Calculated properties

## LiYTe₂ (#156)
r2SCAN+rVV10 results
ρ: 4.67 g/cm3
cohesive energy of the solid: 4.24 eV per atom

## Pb₄OF₆ (#137)
r2SCAN results
ρ: 7.62 g/cm3
formation energy with respect to competing phases: 71 meV/atom
cohesive energy of the solid: 4.02 eV per atom

## CsYBeSe₃ (#63)
r2SCAN results
ρ: 4.41 g/cm3
cohesive energy of the solid: 4.36 eV per atom

## YbNiGe (#62)
r2SCAN results
ρ: 9.81 g/cm3
formation energy with respect to competing phases: -29 meV/atom
cohesive energy of the solid: 4.22 eV per atom
density of states at the Fermi level: 1.08 per eV per atom

## NbSeS (#164)
PBE results
ρ: 4.82 g/cm3
formation energy with respect to competing phases: 9 meV/atom
cohesive energy of the solid: 5.19 eV per atom
density of states at the Fermi level: 1.02 per eV per atom

## LaRh₂As₂ (#129)
PBE results
ρ: 8.71 g/cm3
formation energy with respect to competing phases: -40 meV/atom
cohesive energy of the solid: 5.29 eV per atom
density of states at the Fermi level: 0.74 per eV per atom

## LiRhBi (P4/nmm)
r2SCAN+rVV10 results
ρ: 9.36 g/cm3
formation energy with respect to competing phases: -28 meV/atom
cohesive energy of the solid: 3.73 eV per atom
density of states at the Fermi level: 0.49 per eV per atom

## antiperovskite Lu₃InN
PBE results
ρ: 10.56 g/cm3
formation energy with respect to competing phases: -67 meV/atom
cohesive energy of the solid: 4.98 eV per atom
density of states at the Fermi level: 0.39 per eV per atom

## KBaP₇ (#11)
r2SCAN+rVV10 results
ρ: 2.44 g/cm3
cohesive energy of the solid: 3.60 eV per atom

## ThRhSb (#62)
r2SCAN results
ρ: 10.50 g/cm3
formation energy with respect to competing phases: 91 meV/atom
cohesive energy of the solid: 5.73 eV per atom
density of states at the Fermi level: 0.04 per eV per atom

## YFeBr (P-3m1)
r2SCAN+rVV10 results
ρ: 5.28 g/cm3
formation energy with respect to competing phases: 44 meV/atom
cohesive energy of the solid: 4.52 eV per atom
density of states at the Fermi level: 0.32 per eV per atom

## YCo₂B₂ (#139)
PBE results
ρ: 6.40 g/cm3
formation energy with respect to competing phases: -61 meV/atom
cohesive energy of the solid: 5.92 eV per atom
density of states at the Fermi level: 0.32 per eV per atom

## GdCu₂ (#74)
r2SCAN results
ρ: 8.78 g/cm3
cohesive energy of the solid: 4.14 eV per atom
density of states at the Fermi level: 0.66 per eV per atom

## Ba₂PI (#166)
r2SCAN+rVV10 results
ρ: 4.49 g/cm3
formation energy with respect to competing phases: -84 meV/atom
cohesive energy of the solid: 4.06 eV per atom
experiment: density 4.48 g/cm³ (anti-α-NaFeO2 type)

## Ba₂IrGa (#62)
r2SCAN results
ρ: 7.01 g/cm3
cohesive energy of the solid: 3.98 eV per atom
density of states at the Fermi level: 0.638 per eV per atom

## Cd (P-3m1)
r2SCAN+rVV10 results
ρ: 8.68 g/cm3
cohesive energy of the solid: 1.32 eV per atom
density of states at the Fermi level: 0.30 per eV per atom
experiment: Cd (P63/mmc): density 8.64 g/cm³ (given as specific gravity); Cd (hcp, P63/mmc): cohesive energy 1.16 eV per atom (0 K)